DFT results

cubic ZrCu2Zn (space group Fm-3m) | PBE | magnetic moment per atom 0.0 μ_B/atom
monoclinic KGdBr4 (space group P2/m) | r²SCAN+rVV10 | magnetic moment per atom 0.0 μ_B/atom
monoclinic ZrWRu2P2 (space group P21/m) | r2SCAN (remark: the magnetic order is undecided) | magnetic moment per atom 0.1 μ_B/atom
orthorhombic NpO3F (space group Immm) | r²SCAN+rVV10 | magnetic moment per atom 0.0 μ_B/atom
tetragonal PbLu3V4O16 (space group I-4) | r2SCAN | magnetic moment per atom 0.0 μ_B/atom
orthorhombic Lu3InSe6 (space group Fdd2) | PBEsol | magnetic moment per atom 0.0 μ_B/atom
tetragonal SrS2 (space group I4/mcm) | r2SCAN | magnetic moment per atom 0.0 μ_B/atom
Re2SiB (space group Cmcm) | r2SCAN | magnetic moment per atom 0.0 μ_B/atom
monoclinic KCdPO4 (space group Cc) | r2SCAN | magnetic moment per atom 0.0 μ_B/atom
monoclinic RbSiHSe (space group C2/m) | r²SCAN+rVV10 | magnetic moment per atom 0.0 μ_B/atom
Na6MgCl8 Suzuki phase | r²SCAN+rVV10 | magnetic moment per atom 0.0 μ_B/atom
tetragonal AcRh2Si2 (space group I4/mmm) | r2SCAN | magnetic moment per atom 0.0 μ_B/atom
monoclinic BaPaRhIr (space group P21/m) | r2SCAN | magnetic moment per atom 0.0 μ_B/atom
tetragonal TlBi(AsO4)2 (space group I-4) | r2SCAN | magnetic moment per atom 0.0 μ_B/atom
LiCaPtBi (space group F-43m) | r2SCAN | magnetic moment per atom 0.0 μ_B/atom
Cu3I2Cl (space group C2/m) | r²SCAN+rVV10 | magnetic moment per atom 0.0 μ_B/atom